Computed values

Ti3CN2 [P4/nmm]
functional: HISS
near-Fermi-level density of states (DOS, window half-width ≈ 0.4 eV): 0.248 states/eV per atom

Ag2CuPSe4 [C2]
functional: r2SCAN
volume: 23 Å³ per atom

Ba2Mg3Ag [R-3m], neutral Ag vacancy, 24-atom cell, from the pure elements
functional: r2SCAN
ΔEf: 0.8 eV

(11-20)-oriented Co3Zn surface [P-6m2], 6.3 Å film
functional: PBEsol
total magnetic moment per atom: 1.2 μB/atom